Simulation summary

Calculations on rhombohedral MgZr₂ (space group R-3m) with r2SCAN yield a quadrupole coupling size (Zr) of 27.1 MHz and a highest NQR line (Zr) of 8.12 MHz.
Calculations on La2PdPt3Zn4 (space group P-4m2) with r2SCAN yield a quadrupole coupling size (Pd) of 143 MHz and a highest NQR line (Pd) of 42.8 MHz.